{"compound": "Pm-3m HfRu(110) on Fd-3m MgAl2O4(110)", "method": "r2SCAN+rVV10 with HSE06 band edges", "remark": "this method failed a lab check: a barrier's change between two metals on one substrate", "Schottky barrier to the conduction band [eV]": 2.58, "Schottky barrier to the valence band [eV]": 4.69}
{"compound": "cubic GeTe(100)/Li2PdO2(001) heterointerface", "method": "r2SCAN+rVV10 with HSE06 band edges", "VBO (GeTe relative to Li2PdO2) [eV]": 1.14, "CBO (GeTe relative to Li2PdO2) [eV]": -1.83}
{"compound": "Pm-3m PdCu3(111) on R-3m B6O(0001), fit 3", "method": "r2SCAN+rVV10 with HSE06 band edges", "remark": "this method failed a lab check: a barrier's change between two metals on one substrate", "Schottky barrier to the conduction band [eV]": 0.528, "Schottky barrier to the valence band [eV]": 2.28}
{"compound": "junction between In0.6875Ga0.3125As0.8125P0.1875 and In0.3125Al0.6875As0.875P0.125 grown on InP(001)", "method": "HSE06 + SOC", "VBO (In0.6875Ga0.3125As0.8125P0.1875 relative to In0.3125Al0.6875As0.875P0.125) [eV]": 0.259, "computed energy gap of In0.6875Ga0.3125As0.8125P0.1875 [eV]": 0.660}